HSE06 hybrid DFT predicts that cubic K2HgTe in Fm-3m, no. 225 has a calculated least direct gap of 2.37 eV.
r2SCAN+U predicts that K3Mn2F7 in I4/mmm has a calculated least direct gap of 3.99 eV.